When Cs3NaPu2Br9 (P-3m1) is calculated with r2SCAN+U, the nearest neighbours (Pu–Br) is 2.87 Å, the nearest neighbours (Na–Br) is 2.89 Å and the nearest neighbours (Cs–Br) is 4.01 Å.